## (111) surface of silicon with every outermost atom terminated by a single hydrogen atom, etch step (*Si)3Si• + HCl(g) → (*Si)3SiCl + H(g) (the dangling bond taking Cl from HCl), 1.15 nm² cell
r²SCAN+rVV10 results
dipole change Δμ per cell along the outward surface normal (TS minus starting surface): -0.15 e Å
TS Hirshfeld charge (reacting Si atom): 0.07 e
TS Hirshfeld charge (reacting Cl atom): -0.08 e
TS Hirshfeld charge (reacting H atom): -0.01 e
shift in the out-of-plane dipole per cell relative to the pre-step surface (positive toward vacuum, after reaction and loss of any volatile product): -0.13 e Å

## α-cristobalite SiO2(101) with 4.9 single silanols per nm², etch step (*O)3SiF + HBr(g) → (*O)2SiBrF + *OH (HBr breaking the Si-O back bond), 1.63 nm² cell
r²SCAN+rVV10 results
dipole change Δμ per cell along the outward surface normal (adsorbed-product state minus starting surface): 0.00 e Å